Crystal; Space group; Theory; Remark; Result; experiment
KHoMo2O8 (potassium holmium molybdenum oxide); Pbcn; r2SCAN; -; "K-site Vzz 1.43 ×10²¹ V/m²; K-site field-gradient asymmetry parameter 0.39; absolute value of eQV_zz/h at the potassium nucleus 2.09 MHz; max. NQR freq. (K) 1.07 MHz; Mo-site Vzz -8.73 ×10²¹ V/m²; Mo-site field-gradient asymmetry parameter 0.42"; -
Li2TcF6 (lithium technetium fluoride); P-31m; HSE06; -; calculated min. direct gap 4.49 eV; -
Cu4HfTe4; I-42m; r2SCAN+rVV10; -; "bulk-to-shear modulus ratio 2.03; speed of sound (longitudinal) 3.71 km/s; vt 2.02 km/s; vm 2.26 km/s; Debye temperature θD 232 K; minimum lattice thermal conductivity 0.52 W/(m·K)"; -
InV9S12 (indium vanadium sulfide); R-3; r2SCAN; -; energy offset ΔE to the next same-spin valence band 0.04 eV; -
Hf2ZrNiPd3As4; Pm; r2SCAN; -; mean atomic volume 17.5 Å³/atom; -
Li2Pd; P6/mmm; r2SCAN; -; "first-neighbor distance r(Li–Li) 2.44 Å; first-neighbor distance r(Pd–Pd) 2.68 Å"; -
Li3BN2; P21/c; r2SCAN; -; energy separation ΔE to the next valence band 0.00 eV; -
Ag2BeSnSe4 (silver beryllium tin selenide); I-4; r2SCAN + spin-orbit coupling; -; "VB split-off energy 0.23 eV; valence-band spin splitting 38 meV; α (VB spin splitting) 0.41 eV Å; spin-splitting energy ΔE (CB) 0.00 meV"; -
Ni2In-type strontium fluoride; P63/mmc; r2SCAN shifted to the HSE06 gap; -; "no(589 nm) 1.55; RI at 589 nm (along c) 1.52"; SrF2 (Fm-3m): refractive index = 1.459 (at 300 nm), refractive index = 1.442 (at 589 nm, 298 K)
Sr2Au4Ge3As; P-4m2; r2SCAN; -; N(EF) with SOC 0.38 per eV per atom; -
KNO2; Cm; r2SCAN; -; elastic constant C46 3.3 GPa; -
ordered Y3Mg0.5Zn0.5; I4/mmm; r2SCAN; -; maximum local spin magnetic moment μ_spin within a sphere 0.28 μ_B; -
intermetallic LaRhZn; Pnma; r2SCAN; -; compression modulus 87 GPa; -
WTeO6; P21/c; r2SCAN; -; "electron effective mass mn* (density of states) 0.80 mₑ; 300 K effective density of conduction-band states NC 1.8e+19 cm^-3; energy distance from the lowest conduction band to the next 0.00 eV; hole effective mass 3.3 mₑ; valence-band density-of-states effective mass 5.7 mₑ; valence-band effective DOS at 300 K 3.4e+20 cm^-3"; -
BaRuGe (barium ruthenium germanide); P4/nmm; r2SCAN+rVV10; -; "shear elastic modulus 21.1 GPa; Young's modulus 52.0 GPa; Poisson's ratio ν 0.23; ρ_calc 6.82 g/cm^3; modulus of hydrostatic compression 16.9 GPa; universal elastic anisotropy (AU) 8.3"; -
Ba4PdP; C2/m; r2SCAN+rVV10; -; mean atomic volume 47.7 Å³/atom; -
La3Cr2CmV2O12; Pmm2; r2SCAN+U; -; formation energy -3.16 eV atom⁻¹; -
Y4Sb2AsSe; P2/m; r2SCAN+rVV10; -; formation energy -1.69 eV atom⁻¹; -
MgInIO6; P-31c; r2SCAN; -; "energy above the convex hull 23 meV/atom; atomisation energy per atom 3.81 eV atom⁻¹; ρ_calc 5.65 g/cm^3; formation energy with SOC -1.311 eV atom⁻¹"; -
intermetallic Sc2Pd3In; P-3m1; r2SCAN; -; "absorption cross section per unit volume of a small sphere in water from 400 to 700 nm 25 μm²/μm³; absorption cross section per unit volume of a small sphere in water from 700 to 1350 nm 6.0 μm²/μm³"; -
C16H14CdN4O2Se2; P21/c; r2SCAN+rVV10; -; "shear elastic modulus 5.1 GPa; Young's modulus 13.2 GPa; Poisson's ratio ν 0.31; ρ_calc 2.08 g/cm^3; modulus of hydrostatic compression 10.1 GPa; universal elastic anisotropy (AU) 5.5"; -
AgV2AsO8; P-3m1; r2SCAN; -; "As-site Vzz 0.33 ×10²¹ V/m²; As-site field-gradient asymmetry parameter 0.00; absolute value of eQV_zz/h at the arsenic nucleus 2.50 MHz; max. NQR freq. (As) 1.25 MHz"; -
intermetallic Y2Pd3Au4; C2/m; r2SCAN; -; "bare intraband plasma frequency ħω_p 4.44 eV; smallest principal Drude plasma energy ħω_p 3.89 eV; energy of the lowest plasmon mode 10.67 eV; solar absorptance of an opaque sample 44 %; fraction of daylight transmitted by a 10-nm-thick film 30 %; energy width ΔE of the hyperbolic window 0.00 eV"; -
Mo3CrB4 (molybdenum chromium boride); Imm2; r2SCAN; -; "elastic constant C11 528 GPa; elastic constant C12 156 GPa; elastic constant C13 174 GPa; elastic constant C22 555 GPa; elastic constant C23 171 GPa; elastic constant C33 557 GPa"; -
Ba2InUS6 (barium indium uranium sulfide); P21/c; r2SCAN+rVV10; -; calculated band gap 1.10 eV; -
intermetallic Mg2Au; P-62m; r2SCAN; metallic, and in good metals electrons carry most of the heat; "bulk-to-shear modulus ratio 2.99; speed of sound (longitudinal) 3.74 km/s; vt 1.80 km/s; vm 2.02 km/s; Debye temperature θD 224 K; minimum lattice thermal conductivity 0.56 W/(m·K)"; -
Na6GaP3; P-1; r2SCAN; -; "average Bader volume of Na 10.6 Å^3; average Bader volume of Ga 20.2 Å^3; average Bader volume of P 47.4 Å^3"; -
intermetallic SrAgIn2; R-3m; r2SCAN; -; "average Bader volume of Sr 22.5 Å^3; average Bader volume of Ag 26.1 Å^3; average Bader volume of In 33.0 Å^3"; -
BaNiCuSb2 (barium nickel copper antimonide); I-4m2; r2SCAN; -; "Re(ε) at 633 nm -0.94; absorptive part ε2 of the complex permittivity for 633 nm light 10"; -
Li3MnSbO6; C2; r2SCAN+U; -; "absolute value of eQV_zz/h at the antimony nucleus 87.8 MHz; max. NQR freq. (Sb) 24.4 MHz"; -
SrCuCmS3; Cmcm; HSE06; -; calculated band gap 2.27 eV; -
AlGeTe; R-3m; r2SCAN+rVV10; -; effective mass of electrons 0.10 mₑ; -